DFT results

single iridium adatom on suspended monolayer TiS₂ (1T polytype) without defects, transition-state structure for through-plane migration across the sheet
functional: r²SCAN+rVV10
deformation energy of the sheet: 3.52 eV

single Rh adatom on free-standing pristine monolayer 1H-MoS₂ under 4% biaxial tensile strain, transition-state structure for through-plane migration across the sheet
functional: r²SCAN+rVV10
deformation energy of the sheet: 5.34 eV

one Pb atom on free-standing monolayer 1T-PtS2 with two S vacancies, one in each face and as close as they can be, at the transition state for passing through
functional: r²SCAN+rVV10
deformation energy of the sheet: 3.12 eV

single Nb atom on freestanding 1H-MoS₂ monolayer with two adjacent S vacancies in the top S layer, transition-state structure for through-plane migration across the sheet
functional: r²SCAN+rVV10
deformation energy of the sheet: 2.38 eV

one Ne atom on free-standing graphene with a six-atom hole (one ring) whose 6 rim atoms each carry one H, at the TS for diffusion through the layer
functional: r²SCAN+rVV10
sheet deformation energy: 0.20 eV
total spin magnetic moment: 0.00 μ_B

Au adatom on free-standing 1H-WSe₂ monolayer with a WSe_3 vacancy cut from the upper face, one W removed with three of its Se neighbours, transition-state structure for through-plane migration across the sheet
functional: r²SCAN+rVV10
deformation energy of the sheet: 0.91 eV

Ti adatom on free-standing single-layer 1H-MoS₂ with a 21.8° tilt boundary of 5- and 7-fold rings containing Mo-Mo bonds, transition-state structure for through-plane migration across the sheet
functional: r²SCAN+rVV10
deformation energy of the sheet: 1.84 eV

Ta adatom on pristine freestanding monolayer h-BN, transition-state structure for through-plane migration across the sheet
functional: r²SCAN+rVV10
deformation energy of the sheet: 12.41 eV

single Pd atom on unsupported 1H-phase WSe₂ monolayer with one W atom removed, transition-state structure for through-plane migration across the sheet
functional: r²SCAN+rVV10
deformation energy of the sheet: 0.28 eV

1H-WS₂ monolayer, free-standing, with one top-side S point vacancy and one Cd atom, transition-state structure for through-plane migration across the sheet
functional: r²SCAN+rVV10
deformation energy of the sheet: 7.55 eV

single Au adatom on free-standing pristine monolayer 1H-MoS₂ under 6% biaxial tensile strain, transition-state structure for through-plane migration across the sheet
functional: r²SCAN+rVV10
deformation energy of the sheet: 4.04 eV

1H-WS₂ monolayer, free-standing, with one top-side S point vacancy and one Bi atom, transition-state structure for through-plane migration across the sheet
functional: r²SCAN+rVV10
deformation energy of the sheet: 8.70 eV

Mn adatom on a free-standing GaS monolayer containing a single top-layer S vacancy, transition-state structure for through-plane migration across the sheet
functional: r²SCAN+rVV10
deformation energy of the sheet: 2.61 eV

one Cs atom on free-standing monolayer 1H-MoSe2 with two Se vacancies, one in each face and as close as they can be, at the transition state for passing through
functional: r²SCAN+rVV10
deformation energy of the sheet: 4.49 eV

one Ti atom on free-standing monolayer 1H-NbS2 with one S vacancy in the upper face, at the transition state for passing through
functional: rev-vdW-DF2
deformation energy of the sheet: 4.31 eV

one Cu atom on free-standing pristine monolayer GaS, at the transition state for passing through
functional: r²SCAN+rVV10
deformation energy of the sheet: 0.94 eV